DFT results

r2SCAN predicts that Mn3FeB16 in P2/m, No. 10 (remark: the magnetic order is undecided) has a net magnetic moment μ of 0.03 μB/atom. r2SCAN predicts that Co2NiIn7 in I4/mmm, No. 139 has a net magnetic moment μ of 0.00 μB/atom. r2SCAN predicts that Fe3Co4Si in P4/mbm has a net magnetic moment μ of 1.95 μB/atom. r²SCAN+rVV10 predicts that Mg2VSe4F in C2/m, No. 12 (remark: the magnetic order is undecided) has a net magnetic moment μ of 0.00 μB/atom. r2SCAN predicts that Dy2PdGeO6 in P21/m (remark: 4f moments left out) has a net magnetic moment μ of 0.00 μB/atom. r²SCAN+rVV10 gives Ga(CO3)F in P2_1/m, No. 11 a net magnetic moment μ of 0.00 μB/atom. r2SCAN predicts that KSiON in Ima2, No. 46 has a net magnetic moment μ of 0.00 μB/atom. HSE06 gives Hg5W18O54 in Cm a net magnetic moment μ of 0.00 μB/atom. r2SCAN gives Nb4Mn6AuGa in P-3m1 a net magnetic moment μ of 0.00 μB/atom. r²SCAN+D4 predicts that C20H2O10N20Se18 in P-1, No. 2 has a net magnetic moment μ of 0.00 μB/atom. r²SCAN+U+rVV10 predicts that Mn2WO7 in Cc, No. 9 has a net magnetic moment μ of 0.00 μB/atom. r²SCAN+rVV10 gives NbCuAu3As3 in P3, No. 143 a net magnetic moment μ of 0.00 μB/atom.